Simulation summary

## Co2Al9 (space group No. 14)
r2SCAN results
D_calc: 3.71 g/cc
ΔE vs. competing phases: -17 meV per atom
cohesive energy E_c: 4.08 eV atom⁻¹
DOS at E_F: 0.23 per eV per atom
experiment: density = 3.67 g/cm³ (monoclinic), cohesive energy = 3.88 eV per atom (derived from measured elemental cohesive energies and formation heat)

## Hf3InN (space group No. 221)
r2SCAN results
D_calc: 12.50 g/cc
ΔE vs. competing phases: 165 meV per atom
cohesive energy E_c: 6.05 eV atom⁻¹
DOS at E_F: 0.57 per eV per atom